Computed values

According to the study of adsorption in HSE06+D4 (starting from r²SCAN's structures), the (110) face of orthorhombic Pm3Au5 (Cmcm) has a HSE06-D4 E_ad of H of -0.323 eV, a ΔE_ads(CO) at the HSE06-D4 level of -0.65 eV and an E_ads(H) − E_ads(CO) (HSE06+D4) of 0.33 eV.